crystal; system; functional; remark; result
amorphous InGaZnO4; "In atom (bonded to 5 O; 3.79 Å from the defect) at an O vacancy holding two H (charge 0; as two H on metals; the missing O was bonded to 1 In and 2 Ga; nearest metals Ga at 2.0 Å, Ga at 2.0 Å, In at 2.4 Å, Zn at 2.9 Å and Zn at 3.0 Å)"; LAK on r2SCAN geometries; "such values missed their lab check, which had only other elements; a learned potential made the glass"; C_Q(¹¹⁵In) -179 MHz
amorphous In-Ga-Zn-O (In:Ga:Zn = 2:2:1); "In atom (bonded to 5 O; 2.80 Å from the defect) at interstitial H (charge -1; as a hydroxyl; nearest metals Zn at 2.5 Å, In at 2.7 Å, In at 2.8 Å, Ga at 2.9 Å and Zn at 2.9 Å)"; LAK on r2SCAN geometries; "such values missed their lab check, which had only other elements; a learned potential made the glass; it may ionize in a larger cell; metals trap two of the electrons, and in HSE06 such forms are almost never as stable as charge +1; includes a lasting rearrangement of the glass"; C_Q(¹¹⁵In) 195 MHz
amorphous In-Ga-Zn oxide (In:Ga:Zn = 1:3:6); "In atom (bonded to 5 O; 3.06 Å from the defect) at interstitial H (charge -1; as H on metal; nearest metals Zn at 1.6 Å, Zn at 1.7 Å, Ga at 2.3 Å, Zn at 2.8 Å and In at 3.1 Å)"; LAK on r2SCAN geometries; "such values missed their lab check, which had only other elements; a learned potential made the glass; usually not the lowest form at this charge"; C_Q(¹¹⁵In) -142 MHz
amorphous In-Ga-Zn-O (In:Ga:Zn = 4:1:1); "In atom (bonded to 6 O; 3.72 Å from the defect) at interstitial H (charge -1; as H on metal; nearest metals Zn at 1.7 Å, In at 2.3 Å, In at 2.4 Å, In at 2.5 Å and In at 3.0 Å)"; LAK on r2SCAN geometries; "such values missed their lab check, which had only other elements; a learned potential made the glass; usually not the lowest form at this charge; includes a lasting rearrangement of the glass; the sign means little, as η is near 1"; C_Q(¹¹⁵In) 105 MHz
amorphous In-Ga oxide (In:Ga = 3:1); In atom (bonded to 5 O at 2.06 to 2.21 Å), defect-free, quenched sample 2; r²SCAN; "such values missed their lab check, which had only other elements; a learned potential made the glass"; "C_Q(¹¹⁵In) 354 MHz; asymmetry parameter η of the electric field gradient tensor 0.47"
amorphous In-Ga-Zn oxide (In:Ga:Zn = 10:1:1); "In atom (bonded to 6 O; 3.32 Å from the defect) at interstitial H (charge -1; as a hydroxyl; nearest metals Zn at 2.5 Å, In at 2.6 Å, In at 2.6 Å, In at 3.0 Å and In at 3.3 Å)"; r²SCAN; "such values missed their lab check, which had only other elements; a learned potential made the glass; it may ionize in a larger cell; metals trap two of the electrons, and in HSE06 such forms are almost never as stable as charge +1; the sign means little, as η is near 1"; "C_Q(¹¹⁵In) 196 MHz; asymmetry parameter η of the electric field gradient tensor 0.91"